compound	case	method	remark	result
bare β-Si3N4(0001)	C atom (bonded to 3 H and C; 2.0 Å above the adsorbate-free surface's top heavy atom; one of 7 alike) of intact adsorbed Ti(OiPr)4, coverage 0.67 per nm²	PBEsol ΔSCF on r2SCAN+rVV10 geometries	not checked against measurements; the surface is metastable, as it has a lower form	core-level C 1s binding-energy shift (relative to C bonded to 3 H and C in gaseous Ti(OiPr)4) 0.32 eV
gadolinium-doped HfO<sub>2</sub> in the polar Pca2_1 phase, Gd on 12.5% of cation sites with compensating V_O on 3.12% of O sites	(001) epitaxial film, +2% biaxial strain, alloy modeled by one Hf<sub>28</sub>Gd<sub>4</sub>O<sub>62</sub> SQS, polarization reversal of 32 formula units along the lowest path found without constraints	HSE06 on r2SCAN+rVV10 geometries	4f levels left out	theoretical E<sub>g</sub> (at the transition state) 5.39 eV
Mo((CH3)3CN)2Cl2 adsorbed on Mo(110) precovered with 11.4 O per nm²	surface cell area 1.75 nm²	rev-vdW-DF2	the layer rearranges into a higher form than its reference, and a lower one may exist; it may split as it lands; the layer has a lower arrangement that the search missed	q<sub>Bader</sub>(ads) -1.20 e; ΔΦ<sub>ads</sub> -1.01 eV; ω<sub>max</sub> of the adsorbate (harmonic) 3103 cm-1
polar orthorhombic (Pca21) ZrO2 with Ca on 6.25% of the cation sites and Nb on 12.5% of the cation sites	stress-free, one quasi-random Zr26Nb4Ca2O64 cell, uniform polarization reversal through the tetragonal structure	r2SCAN+rVV10	not checked against measurements	polarization reversal barrier 30.5 meV per formula unit; ΔE between final and initial polarization states, E<sub>final</sub> − E<sub>initial</sub>, with dopants kept on their original sites -14.4 meV per formula unit; spontaneous polarization P<sub>s</sub> (half the switched charge along c) 52.1 μC/cm2